DFT results

Q: What does PBEsol ΔSCF on r2SCAN+rVV10 geometries give for a surface Ta atom (bonded to 5 N, and to Si of the adsorbate; 0.5 Å below the adsorbate-free surface's top heavy atom) beside intact adsorbed SiHCl3 on clean (100) facet of the cubic polymorph of TaN (distorted structure) (coverage 0.65 per nm²) (remark: its lab check passed, but had no case like this; the thin slab distorts; the surface is metastable, as it has a lower form; partly dissociated, with a bond stretched by over 18%; the slab is probably too thin, so it may be 0.4 eV off; at best metastable, as a reacted form is lower)?
A: The core-level Ta 4f7/2 binding-energy shift (relative to the substrate's own line) is -0.34 eV.

Q: What does ωB97X-D3(BJ) give for the gas-phase protolysis Ru(acac)2(CO)2 + N2H4 → Ru(NH2NH)(acac)(CO)2 + Hacac (Hacac: acetylacetone (enol), acac: acetylacetonate)?
A: The reaction entropy at 298 K and 1 bar is 26.0 J/(mol K) and the zero-point contribution to the reaction enthalpy is 1.2 kJ/mol.

Q: What does r2SCAN+rVV10 give for GaN in the flat-layer P6_3/mmc-type hexagonal structure (planarity imposed), with Mg on 8.33% and Sn on 8.33% of cation sites (stress-free, one quasi-random Ga40Mg4Sn4N48 cell)?
A: The mean Bader charge of Ga is 1.70 e, the mean Bader charge of Mg is 1.71 e, the mean Bader charge of Sn is 2.16 e and the mean Bader charge of N is -1.74 e.

Task: estimate the HSE06 + transition-state theory with a kT/h prefactor result for a regular Hf–O bond near the HfSiO₄/Si(001) interface (1.4 Å into the amorphous HfSiO4 from interface 1, the upper (001) face of Si against HfSiO4, total charge 0, reaction: Hf-O + H2O → Hf-OH + H-O) (remark: one path at one site in one model; the bonds that change differ from those named; not checked against measurements).
Answer: log10 of the zero-point-corrected forward rate per second (at 125 °C) -7.5, log10 of the zero-point-corrected forward rate per second (at 400 °C) 1.1, log10 of the zero-point-corrected reverse rate per second (at 125 °C) 7.0 and log10 of the zero-point-corrected reverse rate per second (at 400 °C) 9.7

Task: estimate the rev-vdW-DF2 result for the reaction Ru(EtCp)(dmpd)* → Ru(CH3C(CH2)CHC(CH2)CH2)(EtCp)* + H* on Ru(10-15) precovered with 5.9 CO per nm² (1.69 nm² cell, dmpd: 2,4-dimethylpentadienyl).
Answer: C-H distance in the transition state (breaking bond) 1.48 Å, magnitude of the transition state's imaginary frequency (rigid slab) 671 cm-1, net Bader charge on the adsorbate in the transition state -0.05 e and zero-point correction to the forward barrier -0.08 eV

Task: estimate the HSE06+rVV10 on r2SCAN+rVV10 geometries result for one Cd atom on free-standing pristine monolayer GaSe (remark: not checked against measurements).
Answer: barrier to pass through the sheet from where it lands 2.22 eV

Task: estimate the r²SCAN result for an O atom (neighbours In at 2.06 Å (which has 4 O), In at 2.07 Å (4 O), In at 2.17 Å (6 O); 2.48 Å from the defect) at an O vacancy (charge +2; the missing O was bonded to 3 In; nearest metals In at 2.1 Å, In at 2.2 Å, In at 2.4 Å, Ga at 3.2 Å and In at 3.3 Å) in amorphous InGaZnO4 (remark: not checked against measurements; a learned potential made the glass; without the cell's charged background, about 0.2 eV higher per unit of positive charge; with the core hole its sign may differ).
Answer: initial-state O 1s binding-energy shift (relative to its element's mean in the defect-free film) 0.43 eV and initial-state O 1s binding-energy shift (relative to the same atom without the defect) 0.96 eV

Q: What does GGA-PBEsol give for an isolated Ru adatom at a close-packed step edge of V(110) (remark: the same calculation in r2SCAN+rVV10 missed its lab check on barriers)?
A: The hopping barrier on the upper terrace is 0.327 eV, the hopping barrier along the step's foot is 0.349 eV, the barrier for descending the step by a hop, from its upper edge is 1.548 eV, the Ehrlich-Schwoebel barrier by a hop (descent saddle less terrace saddle) is 1.310 eV, the barrier for descending the step by exchange, from its upper edge is 0.288 eV and the Ehrlich-Schwoebel barrier by exchange (descent saddle less terrace saddle) is 0.050 eV.

Q: What does GGA-PBEsol give for 4-atom Sn cluster on CH₃-covered Si(111) with full coverage of one CH₃ on each top-layer Si atom (lowest form found, unreacted with the surface) (remark: the same calculation in r2SCAN+rVV10 missed its lab check; the program warned about an electronic state)?
A: The binding energy per atom against free atoms (positive if bound) is 2.55 eV.

Task: estimate the ωB97M-V//ωB97X-D3(BJ) result for the gas-phase MoO₂F₂ + SiCl₃ abstraction product complex before separation into MoO₂F and SiCl₃F (doublet) (remark: not checked against measurements).
Answer: enthalpy at 298 K relative to the separated reactants -124.1 kJ/mol

Q: What does r²SCAN give for W-site Be in amorphous W₂N (mean over sites) (remark: not checked against measurements; a learned potential made the glass; only 2 sites gave a value; sites were chosen for an easy hop of the host's atom)?
A: The binding energy to a neighbouring W vacancy (positive if they attract) is 0.12 eV and the activation energy of the vacancy hop relative to W's own (barrier difference less binding) is -1.09 eV.

Task: estimate the harmonic transition-state theory on RPBE//rev-vdW-DF2 result for the reaction Mo(CH2CHCH2)Cp(CO)2* → Mo(CH2CHCH2)Cp(CO)* + CO* on Mo(110) precovered with 11.4 H per nm² (1.75 nm² cell) (remark: an adsorbed state may be short-lived; the barrier may be far too high, as the top wasn't joined to the reactant; no saddle, as the path falls straight to the products; may be too fast, as any rise to the separated fragments isn't counted).
Answer: log10 of the forward rate constant in s⁻¹ (200 °C) 7.6, log10 of the forward rate constant in s⁻¹ (300 °C) 8.7 and log10 of the forward rate constant in s⁻¹ (400 °C) 9.5

Task: estimate the B3LYP-D4/C-PCM result for the first intermediate (IM1) in the aqueous reaction of the H₂F₃⁻ ion with Si(NH₂)F₂-N(SiH₃)₂ (silicon nitride cluster model, Si-N cleavage) (3 further explicit waters, etchant at 1 mol/L, associative path; at this point: adduct).
Answer: Si-N distance (bond to the leaving group) 1.743 Å

Q: What does PBE0-D3(BJ) on r2SCAN+rVV10 geometries give for the reaction Si-O + H2S → Si-SH + H-O of one molecule with one Si-O bond in Si₂N₂O glass (mean over 3 typical bonds) (remark: barely checked against measurements; a learned potential made the glass; probably about 0.2 eV too low, to judge by coupled cluster on molecules; at some sites the attacked bond doesn't fully break; includes the molecule's move from another atom, where it may react more easily; at some sites a higher saddle may lie on the way)?
A: The activation barrier (from the molecule's lowest state beside the bond) is 2.25 eV.

Q: What does HSE give for V_C close to the interface between nitrided SiO₂ and the polar faces of 4H-SiC (3.2 Å into the 4H-SiC from interface 2, the C face, (000-1), of 4H-SiC against nitrided SiO2, at a site bonded to 4 Si) (remark: one site in one model; involves a charge that breaks a bond of the interface's own; this method missed its lab check)?
A: The isotropic Si-29 hyperfine coupling of the atom with the most spin (charge state -1) is -443.0 MHz.

Q: What does r²SCAN give for W self-diffusion along the coincidence interface of W(001) with TiN(001) (matched at 8:9 surface cells, rotated by 45°, TiN strained by -0.2% and -0.2%) (remark: this method missed its lab check; an idealized interface)?
A: The formation energy of the W vacancy is 0.44 eV and the formation energy of the W self-interstitial is 0.84 eV.

Q: What does optB88-vdW//rev-vdW-DF2 give for the reaction Ru(dmbd)(CO)3* → Ru(dmbd)(CO)2* + CO* on Al/Ru-terminated RuAl(110) (dmbd: 2,3-dimethylbutadiene) (remark: this method puts whole depositions too far uphill)?
A: The reaction energy (each species adsorbed separately) is -1.31 eV.

Task: estimate the r2SCAN molecular dynamics result for the recoil ejection of NH3 from the surface of initially bare TiN(100), then modified (added H: 8.4 per nm²) (kick along the outward normal to the group NH3 as a whole, which has 1 N-Ti bond to the surface and whose N lies 0.65 Å below the highest atom, 0.71 nm² cell at 0 K, one trajectory after a recoil of 1.492 eV) (remark: may be off, as the trajectory didn't conserve energy well).
Answer: greatest force pulling the NH3 back 1.11 eV/Å, rise of the NH3 at the greatest force 0.46 Å, angle of its flight from the normal (as the NH3 comes clear) 4 degrees, kinetic energy of its lateral motion (as the NH3 comes clear) 0.00 eV, kinetic energy of its rotation and vibration (as the NH3 comes clear) 0.01 eV and kinetic energy of the slab (as the NH3 comes clear) 0.05 eV

Q: What does HSE06 on r2SCAN geometries give for Si₃N₄ (space group P31c) (α-Si3N4-type structure, in shear on (0001) along [-12-10], other stresses relaxed) (remark: the same calculation in r2SCAN missed its lab check; the indices depend on the axes' setting, which may be turned 180° about c from the usual one)?
A: The ideal shear strength (estimated at r2SCAN's peak strain) is 36.1 GPa.

Task: estimate the r2SCAN+rVV10 with HSE06 band edges result for a Si-for-Te substitution in tellurobismuthite (Bi₂Te₃) (on the 6c site with 3 Bi + 2 Te neighbours at a mean 3.36 Å) (remark: spin-orbit coupling matters here, and is left out; a charge may not be stable; this method missed its lab check).
Answer: transition level above valence band (+4/0) 0.27 eV and transition level below conduction band (+4/0) 0.57 eV

Q: What does r²SCAN give for R3m-phase InGaZnO₄ doped on the O site at I/(I + O) = 2.78 at.% (1.4×10²¹ I atoms/cm³) (crystal with Ga and Zn in separate layers, periodic array of neutral dopants, site beside 1 Ga and 3 Zn, at the undoped r2SCAN lattice, no spin-orbit coupling) (remark: not checked against measurements)?
A: The number of free electrons per dopant is 1.

Q: What does GGA-PBEsol give for the band of the Si-O stretch of OH bonded to Si (the lower in wavenumber of 2 such; 2 modes per cell) at the reacting site after the step O-Ru(C5H5)(CO)2* + H2O → O-Ru(OH)(CO)2* + CpH (earlier: RuCpEt(CO)2 binds at O-H and loses Et as C2H6) on OH-terminated α-cristobalite SiO₂(101) with 4.9 single Si-OH groups per nm² (1.6 nm² cell) (remark: the product may have lower forms)?
A: The mean length of the stretching bonds is 1.636 Å.

Task: estimate the r2SCAN+rVV10 result for a 2-atom Sn cluster on the bare NiAl(110) surface (lowest form found, unreacted with the surface) (remark: this method missed its lab check).
Answer: binding energy per atom against isolated adatoms (positive if bound) 0.11 eV, energy to detach one atom as an isolated adatom 0.23 eV and binding energy per atom against free atoms (positive if bound) 3.98 eV

Q: What does RPBE//rev-vdW-DF2 give for *CCHCHCHCC → *CCCHCHCC + *H over Ir(100)?
A: The activation barrier from the adsorbed reactant is 0.56 eV.